potassium sodium vanadium oxide KNa₂VO₄ [I-42m] | r2SCAN+D3(BJ) (remark: doubtful) | mh* (harmonic average over directions) 3.521 m_e
Cs6Br5Cl [P-62m] | GGA-PBEsol (remark: doubtful) | mh* (harmonic average over directions) 1.807 m_e